Calculated properties

When neutral copper in an interstitial position (Cu_{i}) in BaGeOsO6 (P312, trigonal) (27-atom simulation cell) is calculated with r2SCAN, the M_tot per cell is 5.002 μ_B.
We ran r2SCAN on Na2AgCl3 (C2/m) and found that its lattice constant a is 6.822 angstrom, its unit-cell parameter b is 11.77 angstrom and its cell length c is 3.957 angstrom.
When La2BiO2 (I4/mmm) is calculated with AM05, the electronic density of states near the Fermi level (within about 0.4 eV) is 0.171 states/eV per atom.
We ran HSE06 on the (110) facet of Cu-Al compound Cu5Al4 (I4/mmm, tetragonal) (11.1 Å thick film) (remark: doubtful: the k-mesh, or the interpolation on it, may be too coarse) and found that its WF is 4.45 eV.
When Ga substituting for Mg in Ca2MgO3 (P-3m1) (1 in 4) is calculated with DD-RSH-CAM, the theoretical largest energy gap near the Fermi level is 3.587 eV, the theoretical occupied-unoccupied gap is 1.855 eV, the M_tot per cell is 0.999 μ_B and the maximum spin magnetic moment on a single atom is 0.417 μ_B.
We ran r²SCAN+D3(BJ) on the Ti-Ta-W compound Ti5Ta5W2 (C2/m, monoclinic) and found that its electronic density of states near the Fermi level (within about 0.4 eV) is 1.260 states/eV per atom.
We ran r²SCAN+rVV10 on the neutral selenium self-interstitial (Se_{i}) in PtPd3Se8 (platinum palladium selenide) (C2/m, monoclinic) (36-atom simulation cell) and found that its largest displacement of a host atom is 2.322 angstrom.
When a manganese substitutional on iron (Mn_{Fe}) (site 2 of 4) in Fe-Co compound Fe7Co (P-6m2, hexagonal) (3.57% Mn-doped) is calculated with r2SCAN, the lattice constant a is 2.535 angstrom, the cell length c is 17.45 angstrom, the average distance from the dopant site to its 12 nearest neighbors is 2.594 angstrom and the change in average atomic volume is 23.03 %.
When a neutral titanium vacancy defect (Vac_{Ti}) (next to 1 Ir, 4 Rh and 9 Ti) in Ti-Ir-Rh compound Ti4IrRh (P4/mmm, tetragonal) (supercell size: 24 atoms, reference: pure elements) is calculated with LDA (remark: doubtful: it includes the strain energy of another functional's geometry), the formation energy is 3.68 eV.
We ran r2SCAN on a neutral selenium vacancy defect (Vac_{Se}) (site 3 of 4) in ordered Cd0.75Hg0.25Se (Pm, monoclinic) (supercell size: 32 atoms, reference: pure elements) and found that its formation energy is 1.96 eV.
We ran rVV10 on Pd3NiSe8 (palladium nickel selenide) (C2/m, monoclinic) and found that its lowest zone-centre optic mode frequency (negative when imaginary) is 78.62 cm^-1.
When RuRh4Pt7 (P-3m1) is calculated with vdW-DF3-opt1, the electronic density of states near the Fermi level (within about 0.4 eV) is 1.528 states/eV per atom.